Computed values

formula & symmetry & theory & average volume per atom [Å^3/atom] \\
\hline
ZnPbHg2SeTe3 & Pmm2 & DFT (r2SCAN) & 34.1 \\